r²SCAN run on ZrCuSiP (space group P4/nmm) finished: a-axis CTE at 300 K = 9.2 ppm/°C, αb (300 K) = 9.2 ppm/°C, αc(300 K) = 11.6 ppm/°C
r²SCAN run on BaZn2O3 (space group Immm) finished: formation energy per atom = -2.0 eV atom⁻¹
HSE06 + SOC run on BaZrO3 (space group R-3c, rhombohedral), p-type carriers finished: Seebeck coefficient α for a doping density of 1e+18/cm³ at 600 K = 813 μV K⁻¹, Seebeck coefficient α for a doping density of 1e+19/cm³ at 600 K = 614 μV K⁻¹, Seebeck coefficient α for a doping density of 1e+20/cm³ at 600 K = 416 μV K⁻¹, Seebeck coefficient α for a doping density of 1e+21/cm³ at 600 K = 220 μV K⁻¹
r²SCAN run on BaPt(BO3)2 (space group R-3, rhombohedral), temperature: 300 K finished: wavenumber below which modes carry 50% of the heat in a polycrystal with 100 nm grains = 71 cm⁻¹, wavenumber below which modes carry 90% of the heat in a polycrystal with 100 nm grains = 172 cm⁻¹